Ga1 Lu1 Mn1 in Pnma; r2SCAN; incompressibility: 79 GPa
Ge1 Ni1 S1 in Pca2$_{1}$; r2SCAN+rVV10; incompressibility: 130 GPa
Ni2 O8 Pd1 Pt1 Zn2 in P222$_{1}$; r2SCAN+U; incompressibility: 184 GPa
Be2 Bi2 Na1 in I4/mmm; r2SCAN; incompressibility: 32 GPa
Pt2ThSe4 in I41/a; r2SCAN; incompressibility: 92 GPa
TlSbSeS in P-1; r2SCAN+rVV10; incompressibility: 23 GPa
Ti8C3N5 in R-3m; r2SCAN; incompressibility: 285 GPa
S2 Sb2 Se1 in Pnma; r2SCAN+rVV10; incompressibility: 25 GPa
Al2 Be1 O6 Ti1 in Pnma; r2SCAN; incompressibility: 231 GPa
B5CN4 in R3m; r2SCAN; incompressibility: 372 GPa
BeTe (beryllium telluride) in P6$_{3}$mc; r2SCAN+rVV10; incompressibility: 61 GPa; vs experimental value: BeTe (F-43m): bulk modulus 66.8 GPa
TlPO$_{3}$ (thallium metaphosphate) in P$\bar{4}$2$_{1}$c; r2SCAN; incompressibility: 26 GPa